Simulation summary

Cu at an Ta site in a-Ta50Si20N30 (mean over sites) was studied in PBEsol on r2SCAN geometries (remark: not checked against measurements; a learned potential made the glass; some hops end in hardly any well; only 1 site gave a value; sites were chosen for an easy hop of the host's atom), where its vacancy-hop activation energy relative to Ta self-diffusion (migration barrier difference minus binding energy) equals -0.91 eV.

P on Ta's site in amorphous Ni50Ta50 (mean over sites) was studied in DFT (r2SCAN) (remark: this method missed its lab check; a learned potential made the glass; only 1 site gave a value; sites were chosen for an easy hop of the host's atom), where its vacancy-hop activation energy relative to Ta self-diffusion (migration barrier difference minus binding energy) equals 0.74 eV.

Within PBEsol on r2SCAN geometries, Pd at an Ta site in a-Ta50C25N25 (mean over sites) (remark: not checked against measurements; a learned potential made the glass; some hops end in hardly any well; some hops differ from the host atom's; only 2 sites gave a value; sites were chosen for an easy hop of the host's atom) is found to have a vacancy-hop activation energy relative to Ta self-diffusion (migration barrier difference minus binding energy) of -1.03 eV.